Calculated properties

According to optB88-vdW, Cl at the S position (Cl_S) in 1T-TaS₂ (1 out of 18) has a density of states within about 0.4 eV of the Fermi level of 0.342 states/eV per atom.